DFT results

tetragonal Zr-Au-Ag compound ZrAuAg$_2$ (space group I$\bar{4}$m2) / DFT-PBEsol / elastic-constant Debye temperature T$_D$: 209.5 K